Q: What does r2SCAN give for cubic yttrium dialuminide (YAl$_{2}$) (No. 227)?
A: The energy of formation is -0.59 eV/atom.
Experimentally, it has a formation enthalpy of -151 kJ/mol (298 K).

Task: estimate the MACE-MPA-0 (machine-learned potential) result for Sn2SiGeO8 (Pmmm).
Answer: shear modulus (Hill average) 97.47 GPa, Young's modulus (Hill average) 250.3 GPa, highest zone-centre vibration of the computed cell 834.2 cm⁻¹, energy relative to the Imm2 order 15.17 meV/atom, Poisson's ratio (Hill average) 0.284 and longitudinal speed of sound in a polycrystal 7.341 km/s